[r2SCAN + SOC] ScB2C2 (Pbam) (remark: The undoped crystal's own electrons and holes change the coefficient by 10 μV/K or more up to 10²¹ per cm³ at 300 K, up to 10²¹ at 600 K and up to 10²¹ at 900 K, and the second set's often at heavier doping and lower temperature too. Those values, of which some even have their sign reversed, hang on the overlap, and on giving electrons and holes the same relaxation time. r2SCAN can close a real gap): undoped a-axis Seebeck coefficient at 600 K = 0 μV K⁻¹, undoped a-axis Seebeck coefficient at 900 K = 1 μV K⁻¹, Seebeck tensor component Sbb at 900 K without doping = -6 μV K⁻¹
[r2SCAN+rVV10] Bi (011̄2)/single-layer PbI₂: sheet-to-surface distance = 3.594 Å
[r2SCAN + SOC] Hf₂Se₆Zr (C2/m), hole-type charge carriers (remark: The undoped crystal's own electrons and holes change the coefficient by 10 μV/K or more up to 10¹⁸ per cm³ at 600 K and up to 10¹⁹ at 900 K, and the second set's often at heavier doping and lower temperature too. Those values hang on the gap, and on giving electrons and holes the same relaxation time. r2SCAN usually makes a gap too narrow. HSE06 gives these bands a gap of 0.77 eV): thermoelectric power at 900 K and a carrier density of 1e+18 cm⁻³ = 1 μV K⁻¹
[r2SCAN shifted to the HSE06 gap] Ag₃F₁₂Sb (P1̄): α_dir(589 nm) = 35 per μm
[r2SCAN + SOC] Co₅Ti₄Zr (P4/mmm): orbital moment per Zr atom (M ∥ c) = -0.005 μ_B, μ_orb of Zr (spins ∥ a) = -0.004 μ_B
[DFT (r2SCAN)] Ag₅Au₂Zn₅ (C2/m), Mössbauer hyperfine parameters of 197Au: Mössbauer quadrupole splitting of gold = 0.71 mm/s, EFG tensor eigenvalue Vzz for Au = 6.58 ×10²¹ V/m², quadrupole asymmetry parameter for gold = 0.25
[DFT (r2SCAN)] AlAuPd (P1̄): Au NQCC (absolute value) = 157 MHz, highest ν_NQR(Au) = 85.1 MHz
[G0W0 and the Wannier-Mott model, for the lowest exciton, which may be dark or indirect] Ag₅CsTe₃ (P4₂/mnm), on the r2SCAN+rVV10 structure (remark: with the binding by the Wannier–Mott model): theoretical optical band gap = 0.55 eV